rhombohedral ordered Ga0.2Al0.8As in R3m (+2.4% (0001) biaxial strain) was studied in GFN1-xTB (tight binding), where its E_strain equals 9.513 meV per atom and its direction-averaged in-plane stress σip (positive for tension) equals 2.754 GPa.
rhombohedral VAlO3 in R3c (FM) was studied in DFT (LDA), where its formation energy per atom equals -3.09 eV/atom.
hexagonal LuAuGe in P63mc (-0.5% strain applied along the [0001] axis) was studied in DFT-PBEsol, where its E_strain equals 0.242 meV per atom and its uniaxial stress σ (positive in tension) equals -0.759 GPa.
Within PBE+U, cubic NaEu4B3N6 in Im-3m is found to have a maximum site-projected spin moment of 6.730 Bohr magnetons.
tetragonal ordered Ga0.5Al0.5N in P4/mmm (cell parameters taken from ScAlN2) was studied in DFT-r2SCAN, where its bulk elastic modulus equals 146 GPa.
orthorhombic HfTi2Si3 in Cmmm (external pressure of 12 GPa) was studied in DFT-r2SCAN (remark: doubtful), where its DOS within ~0.2 eV of EF equals 0.444 states/eV per atom.
monoclinic ordered GeS0.5Te0.5 in Cm (external pressure of 6 GPa) was studied in DFT-r2SCAN, where its a-axis lattice constant equals 7.022 Å, its b-axis lattice constant equals 3.918 Å, its lattice parameter c equals 12.82 Å, its theoretical density equals 5.865 g cm⁻³, its mean NN distance equals 2.565 Å and its minimum first-shell coordination distance d_min of S equals 2.431 Å.
Within Stillinger-Weber (force field), CdHgSe2 in P-4m2 (remark: without LO-TO splitting) is found to have a highest phonon wavenumber at q = 0 (without LO–TO splitting) of 243 cm⁻¹.
hexagonal MoRu3 in P-6m2 (+3% strain applied along the [11-20] axis) was studied in rev-vdW-DF2, where its DOS within ~0.2 eV of EF equals 0.961 states/eV per atom and its Fermi velocity averaged over the Fermi surface equals 4.674 10⁵ m/s.
monoclinic WMo3S3Te5 in Cm was studied in rVV10, where its formation energy per atom equals -0.41 eV/atom.
tetragonal NaLaSn2O6 in P4/mmm was studied in DFT-r2SCAN, where its computed lowest direct band-gap energy E_dir equals 2.982 eV.
A two-dimensional (2D) nanosheet of carbon (C) (uniaxial strain εyy = -2%, y in-plane and ⊥ shortest lattice vector) was studied in DFT-PBEsol, where its work function Φ equals 4.25 eV.
Within MACE-MPA-0 (machine-learned potential), tetragonal MnFePt2 in I-4m2 (-1.5% axial strain along [001] at fixed cross-section) is found to have an E_strain of 2.530 meV per atom and a uniaxial stress σ (positive in tension) of -3.815 GPa.
KCdI2Br in P4/mmm was studied in AM05 (remark: doubtful), where its DOS within ~0.2 eV of EF equals 0.032 states/eV per atom.
MgZnSiO4 in Imma (+2.4% uniaxial strain along [010]) was studied in PBE+D3(BJ), where its computed lowest direct band-gap energy E_dir equals 3.095 eV.
Within DFT-PBE, GaAlP2 in P3m1 (-0.5% uniaxial strain along [0001]) is found to have an orientationally averaged effective hole mass (harmonic average) of 0.323 m0, an E_strain of 0.262 meV per atom and a uniaxial stress σ (positive in tension) of -0.800 GPa.